First-principles data

crystal, system, functional, mean length of the bonds between Pb and the ligand's endocyclic N [Å], average lead–water bond length [Å], "hydrogen-bond number NHB (donor: solute, acceptor: outer waters)", number of hydrogen bonds accepted from outer-sphere water molecules
aqueous [Pb(CH2N5)2(H2O)3], "roughly square pyramidal, singlet, ligand bound by 2 ring N; ligand, in any protonation state: 5-aminotetrazolate", B3LYP-D4/C-PCM with 12 explicit outer waters, 2.518, 2.717, 3, 7